Computed values

[DFT (PBEsol)] ordered InP0.6Sb0.4 (Cm, No. 8): length of lattice vector a = 14.34 angstrom, lattice constant b = 4.338 angstrom, c-axis lattice parameter = 10.63 angstrom, calculated density = 5.254 g/cm^3, average nearest-neighbor distance ⟨d_NN⟩ = 2.601 angstrom, lattice angle β of the conventional cell = 119.5 deg